Calculated properties

The recoil ejection of SiO(CH3) from the surface of SiO2(101) (α-cristobalite) with OCH3 at 4.9 per nm² (kick along the outward normal to the group SiO(CH3) as a whole, which has 3 Si-O bonds to the surface and whose Si lies 3.33 Å below the highest atom, 1.63 nm² cell at 0 K) was studied in r²SCAN, where its average net atomic charge (Bader) per O atom bonded to it before the recoil is applied equals -1.62 e.

Within rev-vdW-DF2//r2SCAN+rVV10, the reaction H* + H* → H2(g) (recombinative desorption) at two bonded surface atoms (Ga-H and N-H) on otherwise clean GaN(10-10), with one Sc atom in the nearest like top site that isn't bonded to the site (1.32 nm² cell) (remark: not checked against measurements) is found to have a reaction energy with products at infinite separation of 1.78 eV, a ΔE_rxn (adsorbed products, before desorption) of 1.53 eV and a product desorption energy of 0.25 eV.

As(O) in cubic indium(III) oxide (charge +2, spin 1/2, about C1 symmetry, nucleus: In with 5 O at 2.08 to 2.22 Å and 1 As at 2.70 Å, 2.7 Å from the atom with the most spin) was studied in DD-PBE0 on HSE06 geometries (remark: this charge is never the stable one; the isotropic part lacks core polarization), where its A_iso(¹¹⁵In) equals 37.3 MHz and its axial component of the ¹¹⁵In hyperfine tensor, (A∥ − a_iso)/2 equals 14.9 MHz.

The band of the Si-H stretch of SiH bonded to three Si (5 modes per cell) at the reacting site before the step Si-H* + Ir(acac)3 → Si-Ir(acac)2* + Hacac on H-passivated Si(100)-2×1 surface made up of H–Si–Si–H dimers (1.2 nm² cell) was studied in rev-vdW-DF2, where its intensity-weighted average harmonic wavenumber equals 2082 1/cm.